With r2SCAN+rVV10, we obtain for La$_2$BiSe [No. 166] an EFG tensor eigenvalue V$_{zz}$ for La of 1.08 ×10²¹ V/m², a η of the EFG at La of 0.00, a magnitude of e²qQ/h at the La site of 5.40 MHz, a highest nuclear quadrupole resonance frequency of lanthanum of 1.16 MHz, an EFG tensor eigenvalue V$_{zz}$ for Bi of 3.39 ×10²¹ V/m² and a η of the EFG at Bi of 0.00.
With r2SCAN+rVV10, we obtain for Ba4PbBr10 [Immm] an occupied Br 4p band centre relative to the VBM of -1.14 eV.